DFT results

Compound & Symmetry & Functional & Calculated band gap [eV] \\
\hline
Na2ZrTeO6 & P21/c & G0W0 with spin-orbit coupling & 5.4 \\
InTlK$_2$S$_4$ & I-42m & r2SCAN meta-GGA & 2.1 \\
BeGeN$_2$ & Pmc2$_1$ & HSE06 hybrid DFT & 4.8 \\
ThGeTe$_4$ & Cmc2$_1$ & HSE06 hybrid DFT & 1.2 \\
Sc2BeZn & Fm-3m & r2SCAN meta-GGA & 0.0 \\
tetragonal BaO2 & I4/mmm & HSE06 hybrid DFT & 3.7 \\
SnTiO$_4$ & Cmm2 & an optimally tuned hybrid with spin-orbit coupling & 3.9 \\
GaSi$_2$As & R3m & HSE06 hybrid DFT & 1.3 \\